Computed values

Task: estimate the r2SCAN result for the (101) surface of Pr2AuP3 (space group Pnma) (ending in half a plane of P over P).
Answer: work function 4.87 eV

Task: estimate the r2SCAN result for the Al6RhLa(102) surface (space group P4/mmm, #123) (outermost layer Al, subsurface 2 Al).
Answer: work function 4.28 eV

Task: estimate the r2SCAN result for the Fe2P-type dimanganese phosphide(10-10) surface (outermost layer Mn, subsurface P, Mn and MnP).
Answer: work function 4.25 eV

Task: estimate the r2SCAN result for the Al24Pt9Er4(010) surface (space group P-1, #2) (outermost layer Al, subsurface PtAl2).
Answer: work function 4.30 eV

Q: What does r2SCAN give for the (001) surface of Y4Fe3B6 (space group C2/m) (ending in 2 Y over Fe)?
A: The work function is 3.50 eV.

Task: estimate the r2SCAN result for the (110) face of white tin (tin) (outermost layer Sn, subsurface Sn).
Answer: work function 4.42 eV
In the lab, Sn (I41/amd) shows a work function of 4.38 eV (clean surface in vacuum).

Q: What does r2SCAN give for the (101) surface of YbGa2Al2 (space group I4/mmm) (ending in Yb over Al)?
A: The work function is 2.73 eV.

Task: estimate the r2SCAN result for the Ga3Ti5(10-10) surface (space group P6_3/mcm, #193) (outermost layer Ti, subsurface Ti and Ga).
Answer: work function 3.63 eV

Q: What does r2SCAN give for the manganese monogermanide(100) surface (space group P2_13, #198) (outermost layer Mn, subsurface Ge)?
A: The work function is 4.26 eV.

Task: estimate the r2SCAN result for the Zn5Zr4Hf(101) surface (space group P4/mmm, #123) (outermost layer ZrZn, subsurface ZrZn and HfZn).
Answer: work function 3.89 eV

Task: estimate the r2SCAN result for the (001) surface of BaPdSn3 (space group I4mm) (ending in half a plane of Ba over Sn).
Answer: work function 2.70 eV

Q: What does r2SCAN give for the (100) surface of ZrW4O12 (space group I4/mmm) (ending in 2 O over W4O4)?
A: The work function is 3.61 eV.